Within PBE+D3(BJ), Ag8SO3 (No. 216) (remark: doubtful: it includes the strain energy of another functional's geometry) is found to have an excess enthalpy over a mechanical mixture of Pn-3m Ag2O and Pn-3m Ag2S of 21.81 meV atom⁻¹.

Within r²SCAN+D3(BJ)-ATM, Ag8S3O (No. 216) (remark: doubtful: the cell and its end members may not have kept one structure) is found to have an excess enthalpy over a mechanical mixture of Pn-3m Ag2O and Pn-3m Ag2S of 30.73 meV atom⁻¹.